HSE06 gives Cl_C in 3C-SiC (space group F-43m, no. 216) (net spin 1 μB at charge +2 and 0 μB at charge +1) a transition level above valence band (+2/+1) of 1.76 eV and a transition level below conduction band (+2/+1) of 0.46 eV.
HSE06 gives the V_In–Se_P center in InP (in its lowest form at each charge) a transition level above valence band (-1/-2) of 0.70 eV, a pressure coefficient of the transition level's height above the valence band (-1/-2) of -32 meV/GPa and a pressure coefficient of the transition level's depth below the conduction band (-1/-2) of 121 meV/GPa.
HSE06 gives Pd_Hf in ZrHfO4 (space group P21, no. 4) (an ordered alloy) (remark: less sure for a partly filled d or f shell; the host's gap may be too narrow) a transition level above valence band (-3/-4) of 4.38 eV and a transition level below conduction band (-3/-4) of 1.35 eV.
r2SCAN+rVV10 with HSE06 band edges predicts that interstitial Mo in Mg3CdTe4 (space group P-43m) (an ordered alloy) (remark: a lower state may be missing; spin-orbit coupling matters here, and is left out; less sure for a partly filled d or f shell; the host's gap may be too narrow) has a transition level above valence band (+2/+1) of 0.92 eV, a transition level below conduction band (+2/+1) of 1.83 eV, a transition level above valence band (+1/0) of 2.15 eV and a transition level below conduction band (+1/0) of 0.60 eV.
r2SCAN gives Li on Ga's site next to Zn on Ga's site in wurtzite GaN (space group P63mc) (net spin 1 μB at charge -2 and 0 μB at charge -3) (remark: the pair isn't bound at some charges; this method missed its lab check) a transition level above valence band (-2/-3) of 1.54 eV and a transition level below conduction band (-2/-3) of 0.83 eV.
HSE06 gives In on Si's site next to interstitial Cr in diamond cubic Si (space group Fd-3m) (net spin 4 μB at charge +1 and 5 μB at charge 0) a transition level above valence band (+1/0) of 0.34 eV and a transition level below conduction band (+1/0) of 0.80 eV.
HSEsol gives the V_O–Hf_Y center in C-type Y2O3 (in its lowest form at each charge) (remark: not checked against measurements) a transition level above valence band (+1/0) of 5.11 eV, a pressure coefficient of the transition level's height above the valence band (+1/0) of 9 meV/GPa and a pressure coefficient of the transition level's depth below the conduction band (+1/0) of 18 meV/GPa.
HSE06 gives Cr_i in B-Nb2O5 (space group C2/c, no. 15) (remark: a lower state may be missing; less sure for a partly filled d or f shell; the host's gap is unsure; this method missed its lab check) a transition level above valence band (+5/+4) of 0.90 eV, a transition level below conduction band (+5/+4) of 3.18 eV, a transition level above valence band (+4/+3) of 1.34 eV, a transition level below conduction band (+4/+3) of 2.75 eV, a transition level above valence band (+1/0) of 4.06 eV and a transition level below conduction band (+1/0) of 0.02 eV.
r2SCAN predicts that the P_Ge–As_Ge center in Ge (net spin 0 μB at charge +2 and 1 μB at charge +1) (remark: the pair isn't bound at some charges; this method missed its lab check) has a transition level above valence band (+2/+1) of 0.01 eV and a transition level below conduction band (+2/+1) of 0.44 eV.
r2SCAN with HSE06 band edges gives Ru_i in sphalerite (ZnS) (remark: a lower state may be missing; less sure for a partly filled d or f shell; a charge may not be stable; the host's gap may be too narrow) a transition level above valence band (0/-1) of 3.12 eV, a transition level below conduction band (0/-1) of 0.25 eV, a transition level above valence band (-1/-2) of 3.32 eV and a transition level below conduction band (-1/-2) of 0.06 eV.
dielectric-dependent range-separated hybrid r2SCAN predicts that Cl on N's site beside a vacancy of N in free-standing monolayer h-BN (remark: such values missed their lab check) has a transition level above valence band (+2/+1) of -0.14 eV, a transition level relative to the vacuum level (+2/+1) of -7.99 eV, a transition level above valence band (+1/0) of 2.47 eV, a transition level relative to the vacuum level (+1/0) of -5.38 eV, a transition level above valence band (0/-1) of 4.89 eV and a transition level relative to the vacuum level (0/-1) of -2.96 eV.
DD-r2SCAN predicts that the Zr_Al–Ca_Al center in sapphire (Al2O3) (in its lowest form at each charge) (remark: not checked against measurements) has a transition level above valence band (0/-1) of 7.65 eV, a pressure coefficient of the transition level's height above the valence band (0/-1) of 16 meV/GPa and a pressure coefficient of the transition level's depth below the conduction band (0/-1) of 35 meV/GPa.
HSE06 predicts that the N_C–Al_C center in diamond (C) (in its lowest form at each charge) has a transition level above valence band (0/-1) of 4.78 eV, a pressure coefficient of the transition level's height above the valence band (0/-1) of 13 meV/GPa and a pressure coefficient of the transition level's depth below the conduction band (0/-1) of -8 meV/GPa.
HSE06 gives Zr_Ga in GaP (net spin 1 μB at charge 0 and 2 μB at charge -1) a transition level above valence band (0/-1) of 1.97 eV and a transition level below conduction band (0/-1) of 0.28 eV.
rev-vdW-DF2 gives an adatom of Ti on free-standing monolayer SnSe (puckered) (remark: the same atoms are lower as another defect; an unsure charge correction; such values missed their lab check) a transition level above valence band (+2/+1) of -0.01 eV, a transition level below conduction band (+2/+1) of 1.03 eV and a transition level relative to the vacuum level (+2/+1) of -4.55 eV.
dielectric-dependent range-separated hybrid r2SCAN gives an extra Ni atom on the surface of free-standing puckered monolayer GeS (remark: the same atoms are lower as another defect; such values missed their lab check) a transition level above valence band (+1/0) of 1.29 eV, a transition level below conduction band (+1/0) of 2.17 eV, a transition level relative to the vacuum level (+1/0) of -4.85 eV, a transition level above valence band (0/-1) of 2.19 eV, a transition level below conduction band (0/-1) of 1.27 eV and a transition level relative to the vacuum level (0/-1) of -3.95 eV.
HSE06 gives Na_Si in Si2CN4 (space group Aea2, no. 41) (remark: the host's gap may be too narrow) a transition level above valence band (+3/0) of 1.17 eV, a transition level below conduction band (+3/0) of 4.61 eV, a transition level above valence band (0/-1) of 1.68 eV, a transition level below conduction band (0/-1) of 4.10 eV, a transition level above valence band (-1/-3) of 2.58 eV and a transition level below conduction band (-1/-3) of 3.20 eV.
r2SCAN with HSE06 band edges + a polaron self-interaction correction gives Sc_Ga in Al7GaN8 (space group Cm, no. 8) (an ordered alloy) (remark: less sure for a partly filled d or f shell; the host's gap may be too narrow) a transition level above valence band (+1/0) of 0.14 eV and a transition level below conduction band (+1/0) of 5.09 eV.
DD-r2SCAN gives the S_O–Nb_Hf center in baddeleyite-type HfO2 (in its lowest form at each charge) (remark: its two charges lie on unlike sites or axes; not checked against measurements) a transition level above valence band (+1/0) of 4.03 eV, a pressure coefficient of the transition level's height above the valence band (+1/0) of 19 meV/GPa and a pressure coefficient of the transition level's depth below the conduction band (+1/0) of -11 meV/GPa.
HSE06 gives Ag_Si in zircon (ZrSiO4) (remark: less sure for a partly filled d or f shell; the host's gap may be too narrow) a transition level above valence band (-2/-3) of 4.00 eV and a transition level below conduction band (-2/-3) of 2.46 eV.
r2SCAN with HSE06 band edges + a hydrogenic model with r2SCAN's band mass gives Se_N in orthorhombic Ta3N5 (on the 8f site with 3 Ta neighbours at a mean 2.01 Å) (remark: this method missed its lab check) a transition level above valence band (+1/0) of 2.27 eV and a transition level below conduction band (+1/0) of 0.00 eV.
G0W0@r2SCAN + r2SCAN relaxation energies predicts that Se_O in trigonal YOF (remark: an unsure finite-size correction; the host's gap may be too narrow; not converged with the cell's size; not checked against measurements) has a transition level above valence band (+6/+4) of 1.73 eV.
HSE06 gives Pd_i in orthorhombic Sb2Se3 (remark: a lower state may be missing; less sure for a partly filled d or f shell; a charge may not be stable; this method missed its lab check) a transition level above valence band (+4/+2) of 0.18 eV and a transition level below conduction band (+4/+2) of 1.26 eV.
HISS gives Ni_Ti in anatase TiO2 (space group I41/amd, no. 141) (net spin 1 μB at charge +1 and 0 μB at charge 0) (remark: the same atoms are lower as another defect; the host itself traps this carrier about as well; this method missed its lab check) a transition level above valence band (+1/0) of 1.40 eV and a transition level below conduction band (+1/0) of 3.07 eV.
DD-RSH-CAM predicts that B_i in Zn7MgSe8 (space group F-43m, no. 216) (an ordered alloy) (remark: a lower state may be missing; the guest may have taken a host atom's site; this method missed its lab check) has a transition level above valence band (+3/+1) of 1.53 eV and a transition level below conduction band (+3/+1) of 1.67 eV.
HSE06 predicts that interstitial Au in rhombohedral Sb2Te3 (space group R-3m) (remark: an unsure finite-size correction; a lower state may be missing; spin-orbit coupling matters here, and is left out; less sure for a partly filled d or f shell; this method missed its lab check) has a transition level above valence band (+1/-1) of 0.31 eV and a transition level below conduction band (+1/-1) of 0.16 eV.
r2SCAN predicts that P on Al's site in wurtzite AlN (space group P63mc) (net spin 1 μB at charge -1 and 0 μB at charge -2) (remark: one charge is never the lowest (negative U); this method missed its lab check) has a transition level above valence band (-1/-2) of 4.00 eV and a transition level below conduction band (-1/-2) of 0.90 eV.
HSE06 on r2SCAN geometries predicts that one excess W atom in hydrogenated a-Si with 10% H (mean over cells' lowest sites) (remark: not checked against measurements; a learned potential made the glass; charge or spin leaves the guest in some cells) has a transition level above valence band (+1/0) of 0.54 eV.
r2SCAN predicts that Ti on Zr's site in monoclinic ZrO2 (space group P21/c) (net spin 1 μB at charge -1 and 2 μB at charge -2) (remark: one charge would lose its carrier to a band; this method missed its lab check) has a transition level above valence band (-1/-2) of 4.24 eV and a transition level below conduction band (-1/-2) of -0.09 eV.
r2SCAN with HSE06 band edges predicts that Pt_i in cubic La2O3 (remark: a lower state may be missing; spin-orbit coupling matters here, and is left out; less sure for a partly filled d or f shell; r2SCAN misplaces the host's 4f levels; an unsure finite-size correction; the host's gap may be too narrow) has a transition level above valence band (+4/+2) of 1.40 eV and a transition level below conduction band (+4/+2) of 3.52 eV.
HSE06 predicts that a vanadium dopant on a Ga site in CuAu-ordered AlGaAs2 (an ordered alloy) (remark: less sure for a partly filled d or f shell; this method missed its lab check) has a transition level above valence band (0/-1) of 1.42 eV and a transition level below conduction band (0/-1) of 0.42 eV.
DD-r2SCAN gives the Hf_Si–Hf_Si center in beta-Si3N4 (in its lowest form at each charge) (remark: not checked against measurements) a transition level above valence band (-1/-2) of 5.51 eV, a pressure coefficient of the transition level's height above the valence band (-1/-2) of -6 meV/GPa and a pressure coefficient of the transition level's depth below the conduction band (-1/-2) of 20 meV/GPa.